Calculated properties

[DFT (r2SCAN)] CaGe (Cmcm): mean atomic volume = 25 Å^3/atom
[DFT (r2SCAN)] CuGe2 (Cmcm): shear modulus = 33 GPa, tensile modulus = 86 GPa
[DFT (r2SCAN)] Rb2GeBr4 (Pnma), (103) surface: γ_surf = 0.1 J/m^2
[the tool for HSE06 with many-body dispersion] SrCaN (P3m1), scheme: MBD-FI, parts: layers: exfoliation energy per unit area from dispersion-uncorrected HSE06 = 62.1 meV/Å²